Simulation summary

An O interstitial (O_i) in alpha-quartz silica (charge +1, spin 1/2, about C1 symmetry, nucleus: O with 1 O at 1.31 Å and 1 Si at 1.77 Å, part of the defect, 1.31 Å from the atom with the most spin) was studied in HSE06 hybrid DFT, where its ¹⁷O principal hyperfine coupling constant (smallest in magnitude) equals 39.4 MHz, its ¹⁷O principal hyperfine coupling constant (middle by magnitude) equals 42.7 MHz, its principal component of A(¹⁷O) with the largest absolute value equals -217 MHz and its core-polarization contribution to the ¹⁷O isotropic hyperfine coupling constant equals 70.3 MHz.
A W substitutional on Hf (W_Hf) in monoclinic hafnium oxide in P21/c (charge 0, spin 1, about C1 symmetry, nucleus: O with 1 W at 2.02 Å and 2 Hf at 2.06 to 2.15 Å, 2.02 Å from the atom with the most spin) was studied in HSE06 hybrid DFT, where its ¹⁷O principal hyperfine coupling constant (smallest in magnitude) equals 0.30 MHz, its ¹⁷O principal hyperfine coupling constant (middle by magnitude) equals 3.35 MHz, its principal component of A(¹⁷O) with the largest absolute value equals -5.04 MHz and its core-polarization contribution to the ¹⁷O isotropic hyperfine coupling constant equals 1.37 MHz.